{"formula": "AgInSiTe4", "sg": "#82", "xc": "r2SCAN meta-GGA", "V/N [Å³/atom]": 32.5}